DFT results

At the r2SCAN level, V2Ta6LaSr7O24 (R3, rhombohedral) shows a shear modulus of elasticity of 71 GPa and an elastic modulus (E) of 187 GPa.
At the strained cells' stresses (r²SCAN) level, Cd2Te3O8 (P1, triclinic) shows a longitudinal elastic constant c_l (input to AMSET) of 51 GPa.
According to Boltzmann equation in r²SCAN, zinc-blende gallium mononitride (F-43m, cubic) (temperature: 300, grain: 20) has an isotropic average of the lattice thermal conductivity tensor at 300 K (Boltzmann transport, r2SCAN meta-GGA) of 223.97 W m⁻¹ K⁻¹, a lowest principal lattice thermal conductivity at 300 K from the phonon Boltzmann equation with r2SCAN force constants of 223.97 W m⁻¹ K⁻¹, a ratio of κ_L in the most conductive direction to that in the least conductive at 300 K (Boltzmann transport, r²SCAN) of 1.00, a mean relative spectral width of the phonon modes at 300 K from Boltzmann transport theory at the r²SCAN level of 0.16 %, a relative coherence contribution to the lattice thermal conductivity at 300 K (BTE, r2SCAN) of 0.55 % and a direction-averaged κ_L (r2SCAN, 300 K, 20 nm grains) of 22.5 W m⁻¹ K⁻¹. In the lab, GaN (wurtzite, P63mc) shows a thermal conductivity of 2 W/(cm K).
At the r²SCAN+rVV10 level, Cs4OI2 (I4/mmm, tetragonal) shows a net magnetic moment μ of 0.00 μB/atom.
At the r2SCAN level, AlGaAuCuTe4 (I-4, tetragonal) (temperature: 300) shows a κ_L along the highest-κ direction at 300 K (r2SCAN, BTE) of 1.55 W m⁻¹ K⁻¹, a directionally averaged lattice thermal conductivity κ_l at 300 K for a monoisotopic composition (Peierls–Boltzmann equation, r2SCAN) of 1.43 W m⁻¹ K⁻¹, a four-phonon (4ph) share of scattering among the phonons responsible for heat transport at 300 K from the Peierls–Boltzmann equation in r2SCAN of 23.6 %, a MFP below which phonons contribute 50% of κ_lat at 300 K (r²SCAN, BTE) of 97.5 nm, a lattice thermal conductivity along the a axis at 300 K from the Boltzmann transport equation with r2SCAN of 1.55 W m⁻¹ K⁻¹ and a κ_lat,b (300 K, BTE, r2SCAN) of 1.55 W m⁻¹ K⁻¹.
According to r2SCAN, PtNi2 (Immm, orthorhombic) has a bulk modulus B of 228 GPa.
At the HSE06 level, cobaltous fluoride (CoF2) (Pa-3, cubic) shows a computed minimum direct band gap of 5.02 eV.
At the r²SCAN+U level, MgRh2TiO6 (R3) shows a computed minimum direct band gap of 1.09 eV.
At the r²SCAN, for the best-conducting or the mean polarisation level, Co3GeSi5 (Imm2, orthorhombic) (remark: above a zero of ε1 at 1.84 eV that is too damped to count) shows a lowest plasmon energy (best-conducting or mean polarization) of 21.52 eV.
At the HSE06 level, Hf3Ga4Te8 (R-3m, rhombohedral) shows an atomic volume of 29.1 Å3/atom.
At the r²SCAN+U level, α-copper(II) niobate shows a net magnetic moment μ of 0.00 μB/atom.
According to G0W0 with spin-orbit coupling, PoS2 (P-3m1, trigonal) has a computed energy band gap of 0.32 eV.
At the r2SCAN level, TiScY (P63/mmc, hexagonal) shows a formation enthalpy of 0.18 eV/atom.
According to DD-r²SCANH with spin-orbit coupling, ordered In0.2Al0.8Sb (I-4, tetragonal) has a smallest vertical gap relative to the band gap E_g, both from DD-r2SCANH of 0.27 eV.
According to r2SCAN, GaRhZrMg (F-43m, cubic) has a bulk modulus B of 134 GPa.
At the r2SCAN level, Ga3Hg2Cu3Ge4Te16 (P2, monoclinic) shows a κ_L along the highest-κ direction at 300 K (r2SCAN, BTE) of 1.50 W m⁻¹ K⁻¹.